Calculations on Cd2Zn2SSe3 (space group P3m1) with r2SCAN (remark: without LO-TO splitting) yield a highest zone-center phonon frequency of 311 cm⁻¹.
With SevenNet-l3i5 (machine-learned potential), we obtain for ZrV₄W (space group F-43m, cubic) (at 6 GPa) a volume of 15 Å³ per atom.
Calculations on Y2CN2O2 (space group P-3m1) (+1.5% biaxial strain in the (0001) plane) with r2SCAN yield a strain normal to the (0001) plane of -1.059 %.
Calculations on Y2LuAlO6 (space group R-3) with TASK (remark: doubtful) yield a hole mass (harmonic mean over directions) of 1.310 m_e.
Calculations on LaCo₂SbAs (space group Fmm2, orthorhombic) with r2SCAN yield a net magnetic moment of 0.4 μB per atom.
With PBEsol, we obtain for Ba₄PBiO (space group I4mm, tetragonal) a lowest optical phonon at the zone centre (negative if imaginary) of 26.93 cm⁻¹.
Calculations on CdI2-type SiS₂ (space group P-3m1, trigonal) (-1% uniaxial strain along [11-20]) with rVV10 yield an energy relative to the unstrained cell of 1.050 meV/atom and a uniaxial stress, positive in tension of -1.827 GPa.
Calculations on WPtCu (space group P4/nmm) with LDA yield a volume of 14 Å³ per atom.